Simulation summary

Calculations on a Te-for-Se substitution (Te_Se) in monoclinic arsenic selenide (occupying 4e with 2 As neighbours at an average 2.45 Å) with HSE06 yield a distance from the Te atom to its nearest neighbour, As (charge 0) of 2.62 Å and a displacement of the Te atom from the lattice site (charge 0) of 0.21 Å.